CsO2Cl (space group Cmcm, no. 63) by optB88-vdW => conduction-band effective mass 0.86 m_e
AgCu2LaBi2 (space group P-3m1) by HSE06 hybrid DFT => DOS near E_F (about ±0.2 eV) 0.062 states/eV per atom
Sb2Si3S9 (space group P63/m, no. 176), biaxial ε_∥ = -1%, (0001) plane by rev-vdW-DF2 => reciprocal of the direction-averaged inverse hole effective mass 2.399 m_e, strain energy 0.916 meV atom⁻¹, avg. in-plane stress (+ = tension) -0.534 GPa
Ag12In3Au (space group Fmm2, no. 42) by N12 (remark: doubtful: the average over energy may be far from the value at the Fermi level itself, and can even change the other way) => DOS near E_F (about ±0.4 eV) 0.289 states/eV per atom
RuNi4Al5 (space group P4/mmm), +1.5% uniaxial strain along [001] by SevenNet-l3i5 (machine-learned potential) => atomic volume 12.5 Å³/atom
C5H3BrN2Te2 (space group P1, no. 1), external pressure of 4 GPa by HSE06+D3 => atomic volume 13.9 Å³/atom
Ca2BiI (space group R-3m, no. 166), lattice fixed to that of Sr2BiI by HSE06 hybrid DFT => conduction-band effective mass 0.17 m_e
AuCuBi2O2S2 (space group P-4m2, no. 115), lattice fixed to that of AgCuBi2O2S2 by r²SCAN+D3(BJ) => lowest photon energy hν with α ≥ 10 μm⁻¹ 1.640 eV, R at 589 nm 35.32 %, real refractive index (589 nm) 3.653, imaginary refractive index (589 nm) 0.970, real refractive index (193 nm) 2.270, imaginary refractive index (193 nm) 2.207
CdSnCl6 (space group R-3, no. 148) by DFT (PBEsol) => bulk elastic modulus 27 GPa
Na4Al4As3P (space group P1) by PET-OMAD-S (machine-learned potential) => lowest ω_opt(Γ) (< 0 if imaginary) 55.85 cm⁻¹
La2Pt4InSi3 (space group P-4m2, no. 115) by r2SCAN meta-GGA (remark: doubtful) => DOS near E_F (about ±0.2 eV) 0.457 states/eV per atom
AgZn2GaS4 (space group Aem2, no. 39) by DFT (PBEsol) => conduction-band effective mass 0.14 m_e